First-principles data

Formula	Case	observed	Functional	Remark	Lattice constant a [Å]	Lattice constant c [Å]	Mean transverse strain [%]
CuAl2-type AgIn2	uniaxial strain ε = +1.5% along [110]	unstrained AgIn2 (CuAl2 type, I4/mcm): a = 6.883, c = 5.615 Å	r²SCAN	doubtful: the k-mesh, or the interpolation on it, may be too coarse	6.870	5.715	-0.681